Q: What does r²SCAN on HSE06 geometries give for the N_O-Va_O associate in sinoite (disilicon dinitride oxide) (charge 0, spin 1/2, about Cs symmetry, nucleus: N with 3 Si at 1.72 to 1.73 Å, 2.74 Å from the atom with the most spin, mean of 2 alike) (remark: in a test radical the isotropic part was over 25% off the all-electron value)?
A: The ¹⁴N isotropic hyperfine coupling constant is 2.16 MHz and the dipolar hyperfine coupling T of ¹⁴N (A∥ = A_iso + 2T) is 2.29 MHz.

Task: estimate the DD-PBE0 on HSE06 geometries result for B on Si's site next to B on Si's site in beta-Si3N4 [P63/m] (charge -1, spin 1/2, about Cs symmetry, nucleus: N with 2 B at 1.71 to 1.73 Å and 1 Si at 1.81 Å, with the most spin).
Answer: ¹⁴N isotropic hyperfine coupling constant 36.8 MHz, dipolar hyperfine coupling T of ¹⁴N (A∥ = A_iso + 2T) 40.0 MHz, CQ(¹⁴N) 3.48 MHz and atomic spin population (Voronoi partitioning) 0.823 electrons

Task: estimate the DD-PBE0 on HSE06 geometries result for the point defect Al_i in wurtzite aluminium nitride [P6_3mc] (charge +2, spin 1/2, about C3v symmetry, nucleus: N with 4 Al at 1.88 to 1.90 Å, 2.71 Å from the atom with the most spin, mean of 3 alike) (remark: this charge is never the stable one).
Answer: ¹⁴N isotropic hyperfine coupling constant 31.4 MHz, dipolar hyperfine coupling T of ¹⁴N (A∥ = A_iso + 2T) 3.75 MHz and atomic spin population (Voronoi partitioning) 0.085 electrons

Task: estimate the DD-PBE0 on HSE06 geometries result for the point defect Cr_Ga in alpha-gallium(III) nitride (charge +1, spin 1, about C3v symmetry, nucleus: N with 1 Cr at 1.88 Å and 3 Ga at 1.99 Å, 1.88 Å from the atom with the most spin, mean of 4 alike).
Answer: ¹⁴N isotropic hyperfine coupling constant -4.13 MHz, dipolar hyperfine coupling T of ¹⁴N (A∥ = A_iso + 2T) -0.96 MHz, CQ(¹⁴N) 0.07 MHz and atomic spin population (Voronoi partitioning) -0.018 electrons

Task: estimate the DD-PBE0 on HSE06 geometries result for interstitial N in monoclinic HfO2 [P21/c] (charge 0, spin 1/2, about C1 symmetry, nucleus: N with 1 O at 1.39 Å and 3 Hf at 2.19 to 2.77 Å, part of the defect and with the most spin).
Answer: ¹⁴N isotropic hyperfine coupling constant 23.8 MHz, dipolar hyperfine coupling T of ¹⁴N (A∥ = A_iso + 2T) 37.9 MHz, CQ(¹⁴N) -6.22 MHz and atomic spin population (Voronoi partitioning) 0.705 electrons

Q: What does r²SCAN on HSE06 geometries give for the H_i-H_i associate in hexagonal boron nitride (at the measured lattice, charge -1, spin 1/2, about C2h symmetry, nucleus: N with 3 B at 1.44 to 1.46 Å, 3.15 Å from the atom with the most spin, mean of 4 alike) (remark: this charge is never the stable one; in a test radical the isotropic part was over 25% off the all-electron value)?
A: The ¹⁴N isotropic hyperfine coupling constant is 0.18 MHz and the dipolar hyperfine coupling T of ¹⁴N (A∥ = A_iso + 2T) is 0.26 MHz.

Task: estimate the hybrid DFT (HSE06) result for N on O's site next to N on O's site in α-quartz SiO2 [P3221] (charge -1, spin 1/2, about C1 symmetry, nucleus: N with 2 Si at 1.67 Å, part of the defect and with the most spin) (remark: HSE06, which gave the structure, may spread the hole too far).
Answer: ¹⁴N isotropic hyperfine coupling constant 17.6 MHz, dipolar hyperfine coupling T of ¹⁴N (A∥ = A_iso + 2T) 28.5 MHz, CQ(¹⁴N) 3.78 MHz, quadrupole asymmetry parameter 0.63, atomic spin population (Voronoi partitioning) 0.592 electrons and Ns↑ − Ns↓ in the atom's PAW sphere 0.014 electrons

Task: estimate the r²SCAN on HSE06 geometries result for N on O's site in θ-Al2O3 [C2/m] (charge 0, spin 1/2, on the O site with 3 Al at a mean 1.79 Å, about Cs symmetry, nucleus: N with 3 Al at 1.82 to 1.91 Å, part of the defect and with the most spin) (remark: in a test radical the isotropic part was over 25% off the all-electron value).
Answer: ¹⁴N isotropic hyperfine coupling constant 48.4 MHz and dipolar hyperfine coupling T of ¹⁴N (A∥ = A_iso + 2T) 39.8 MHz